Simulation summary

PBE+D3 run on La1 Zn2 in No. 191, shear strain of +1.5% between the [1-100] and [0001] directions finished: N(E) within ~0.2 eV of EF = 0.842 states/eV per atom, average vF = 3.980 10⁵ m/s, E(ε) − E(0) = 0.294 meV atom⁻¹, shearing stress = 0.296 GPa
PBEsol run on N3 Nb2 Zr1 in No. 139 finished: N(E) within ~0.2 eV of EF = 0.406 states/eV per atom
PBEsol run on Mo2 Se3 Ta2 Te5, 2D sheet, at the lattice parameters of Mo2V2Se3Te5 finished: N(E) within ~0.2 eV of EF = 0.433 states/eV per atom
PBE+D3(BJ) run on 1T-niobium diselenide, (0001) biaxial strain, ε = -1% finished: N(E) within ~0.2 eV of EF = 0.523 states/eV per atom, average vF = 5.431 10⁵ m/s, E(ε) − E(0) = 2.378 meV atom⁻¹, mean in-plane stress σ∥ (positive = tensile) = -1.810 GPa
vdW-DF-cx run on TlNbSe2Te2 in P-6m2 finished: N(E) within ~0.2 eV of EF = 1.108 states/eV per atom
r2SCAN+rVV10 run on PbZnSSe in Amm2 finished: N(E) within ~0.2 eV of EF = 0.208 states/eV per atom, average vF = 3.312 10⁵ m/s
TPSS run on Cd2 La1 N4 Ta1 in No. 119 finished: N(E) within ~0.2 eV of EF = 0.066 states/eV per atom
SCAN run on CsCl-type lithium auride in No. 221 finished: N(E) within ~0.2 eV of EF = 0.222 states/eV per atom, average vF = 9.205 10⁵ m/s
PBE run on L12 TiPt3 in Pm-3m (remark: doubtful) finished: N(E) within ~0.2 eV of EF = 0.366 states/eV per atom
PBE+D3(BJ) run on hcp cadmium finished: N(E) within ~0.2 eV of EF = 0.225 states/eV per atom
PBEsol run on Ge2 Ni3 Pd1 Si2 in No. 6, (001) biaxial strain, ε = +2% finished: N(E) within ~0.2 eV of EF = 0.318 states/eV per atom
RPBE run on C2 Ge1 Sn3 in No. 119 (remark: doubtful) finished: N(E) within ~0.2 eV of EF = 0.127 states/eV per atom
LDA run on Re1 S4 W1, 2D sheet, uniaxial strain of -1% parallel to the shortest primitive vector finished: N(E) within ~0.2 eV of EF = 0.433 states/eV per atom, E(ε) − E(0) = 1.107 meV atom⁻¹, uniaxial stress as force per unit width (positive for tension) = -1.176 N/m
WC run on W3Mo5 in Cmm2, +2.4% uniaxial strain along [100] finished: N(E) within ~0.2 eV of EF = 0.619 states/eV per atom
PBEsol run on Na2Ni2CS in P4mm, +1% biaxial strain in the (001) plane finished: N(E) within ~0.2 eV of EF = 0.439 states/eV per atom, E(ε) − E(0) = 1.131 meV atom⁻¹, mean in-plane stress σ∥ (positive = tensile) = 1.159 GPa
PBEsol run on Al1 Ni1 Ru1 Ta1 in No. 99 finished: N(E) within ~0.2 eV of EF = 0.873 states/eV per atom, average vF = 3.129 10⁵ m/s, isotropic shear modulus μ (Hill approximation) = 61.16 GPa, isotropic Young's modulus in the Voigt–Reuss–Hill (VRH) scheme = 167.2 GPa, C11 = 268.2 GPa, C12 = 147.3 GPa
WC run on Ga1 In1 P1 Sb1 in No. 160, -2.4% [0001] uniaxial strain, lateral dimensions fixed finished: N(E) within ~0.2 eV of EF = 0.141 states/eV per atom
PBE run on As1 Cd1 Cl1 Mn1 in No. 160, (10-10) biaxial strain, ε = -1% (remark: not the ground state) finished: N(E) within ~0.2 eV of EF = 0.392 states/eV per atom, average vF = 2.737 10⁵ m/s, electron spin polarization in an energy window around EF = -45.34 %, maximum local spin moment = 4.135 Bohr magnetons, E(ε) − E(0) = 0.746 meV atom⁻¹, mean in-plane stress σ∥ (positive = tensile) = -0.381 GPa
PBEsol run on delta-titanium nitride, +1% axial strain in the [111] direction finished: N(E) within ~0.2 eV of EF = 0.403 states/eV per atom, average vF = 7.320 10⁵ m/s, E(ε) − E(0) = 1.223 meV atom⁻¹, applied uniaxial stress (σ > 0 for tension) = 4.162 GPa
PBEsol run on FePtPdNi in Pmmm finished: N(E) within ~0.2 eV of EF = 0.886 states/eV per atom, average vF = 3.210 10⁵ m/s, electron spin polarization in an energy window around EF = -53.87 %, maximum local spin moment = 3.124 Bohr magnetons
PBE run on epsilon-dititanium nitride, ε_biax = -2.4% in the (001) plane, all other strains zero finished: N(E) within ~0.2 eV of EF = 0.483 states/eV per atom, E(ε) − E(0) = 25.16 meV atom⁻¹, mean in-plane stress σ∥ (positive = tensile) = -13.44 GPa
PBEsol run on B1 Mn1 Nb1 in No. 69 finished: N(E) within ~0.2 eV of EF = 0.790 states/eV per atom, electron spin polarization in an energy window around EF = 5.15 %, maximum local spin moment = 0.857 Bohr magnetons
PBEsol run on Mo1 Si4 Ti3 in No. 6, +3% [010] uniaxial strain, lateral dimensions fixed finished: N(E) within ~0.2 eV of EF = 0.701 states/eV per atom
PBEsol run on HfTiB2 in Pmc21, -4.5% biaxial strain in the (001) plane finished: N(E) within ~0.2 eV of EF = 0.494 states/eV per atom, E(ε) − E(0) = 75.34 meV atom⁻¹, mean in-plane stress σ∥ (positive = tensile) = -24.64 GPa